Formula	Symmetry	Theory	Remark	Result
K₂ZnSiTe₄	I-42m	DD-r²SCANH with spin-orbit coupling	-	difference between the lowest direct and fundamental band gaps (E_dir − E_g) in DD-r2SCANH 0.31 eV
Lu₂Sc₆MgIr₉	R-3	r²SCAN	-	shear modulus 82 GPa; E-modulus 213 GPa
Ca₃Mg₆Ge₂Si₃	P6₃/m	r²SCAN	-	net magnetic moment μ 0.00 μB per atom
NaCu₃S₂	R-3m	HSE	-	computed band gap E_g 1.77 eV
La2BiO2	Cmcm	r²SCAN	-	net magnetic moment μ 0.00 μB per atom
NiS₂O₆F₂	P-3	r²SCAN+U+rVV10	without scattering by spins	r2SCAN+U phonon thermal conductivity in the a direction at room temperature from Boltzmann transport theory 3.53 W/(m·K); lattice thermal conductivity along the b axis at room temperature (BTE, r2SCAN+U) 3.53 W/(m·K); κ_L along c at room temperature (r2SCAN+U, phonon BTE) 0.92 W/(m·K); orientation-averaged κ_ph at room temperature with all elements monoisotopic (Boltzmann transport, r2SCAN with a Hubbard U correction) 2.67 W/(m·K); lattice thermal conductivity along the most conductive direction at room temperature (BTE, r2SCAN+U) 3.53 W/(m·K)
CuGaGeSiAs₂P₂(01-1) slab	P1	r²SCAN	may be polar	surface energy 0.93 J/m²
CuTaSe₂(10-10) slab	P6₃mc	r²SCAN	-	surface energy 0.51 J/m²